The (110) surface plane of VBa3O5 (I4/mcm, #140) (Ba-terminated, with Ba2O2 beneath, from the bulk band edges) was studied in HSE, where its CBM depth below vacuum equals 2.18 eV.
Within HSE, the (10-11) surface plane of Nb3YS6 (P63/mcm, #193) (S-terminated, with S, Nb and S beneath, from the bulk band edges) is found to have a CBM depth below vacuum of 3.97 eV.
The (211) surface of Ba4MnSn3O12 (Im-3m) (ending in half a plane of O over Ba2Sn2O2, from the bulk band edges) was studied in HSE, where its CBM depth below vacuum equals 4.38 eV.
The (001) surface plane of CoSF (P2/m, #10) (terminated by a half layer of F, with a half layer of Co, a half layer of F and S beneath, from the bulk band edges) was studied in r²SCAN, where its CBM depth below vacuum equals 5.05 eV.
The (112) surface plane of HgMgS2 (P-4m2, #115) (HgMgS2-terminated, with HgMgS2 beneath, from the bulk band edges) was studied in HSE, where its CBM depth below vacuum equals 4.53 eV.
Within r²SCAN, the (111) surface plane of IrBiBa2O6 (P-1, #2) (terminated by a half layer of Bi, with Ba beneath, from the bulk band edges) is found to have a CBM depth below vacuum of 2.93 eV.
The (101) surface plane of C12H10O2PbS2 (P21/c, #14) (H-terminated, with a half layer of H4C2O2, 2 C and H beneath, from the bulk band edges) was studied in HSE, where its CBM depth below vacuum equals 3.49 eV.
The (11-2) surface of C10H8Br4CdN2 (P21/c) (ending in Br (out of HBr2) over C3H3Br (out of C5H4Br), C2NH2 (out of C3NH2), CdC3H2Br (out of CdC4H2Br2), C2NH (out of C3NH2), C5H3Br (out of C5H4Br) and N, from the bulk band edges) was studied in HSE, where its CBM depth below vacuum equals 2.72 eV.
The (101) surface of BeSnSb2 (I-42d) (ending in half a plane of Sb over Sn, from the bulk band edges) was studied in HSE, where its CBM depth below vacuum equals 4.00 eV.
Within r²SCAN, the (10-11) surface plane of scandium oxide (R-3c, #167) (O-terminated, with Sc beneath, from the bulk band edges) is found to have a CBM depth below vacuum of 1.91 eV.
The (010) surface of C16H14N2O4Pb (C2/c) (ending in 2 H over 2 H and C2N2, from the bulk band edges) was studied in r2SCAN+rVV10, where its CBM depth below vacuum equals 2.95 eV.
Within r2SCAN+U, the (001) surface of SrMnF4 (I41/a) (ending in 2 F over SrMn, from the bulk band edges) is found to have a CBM depth below vacuum of 2.38 eV.
The (110) surface plane of Zn4Se3S (P-43m, #215) (Zn2Se2-terminated, with Zn2SeS beneath, from the bulk band edges) was studied in HSE, where its CBM depth below vacuum equals 3.84 eV.
Within r2SCAN+rVV10, the (101) surface plane of C12H24Br2FeN24O6 (P-1, #2) (terminated by N (out of 4 N), with H (out of HN2), C, N (out of HNBr) and H beneath, from the bulk band edges) is found to have a CBM depth below vacuum of 4.17 eV.
Within HSE, the (100) surface plane of Al4InS7 (Pmn21, #31) (AlS2-terminated, with AlS beneath, from the bulk band edges) is found to have a CBM depth below vacuum of 5.08 eV.
The (100) surface plane of magnesium thioaluminate (Pnma, #62) (Mg-terminated, with 2 S beneath, from the bulk band edges) was studied in r²SCAN, where its CBM depth below vacuum equals 3.42 eV.